Computed values

hexagonal SrRh6SiAs3 (space group No. 187), neutral As self-interstitial, 33-atom cell, from the pure elements | SevenNet-l3i5 (machine-learned potential) | defect formation energy 2.5 eV
Y2SnC (space group P63/mmc), (10-10) surface, 9.3 Å film | DFT-PBEsol | surface energy 1.4 J/m²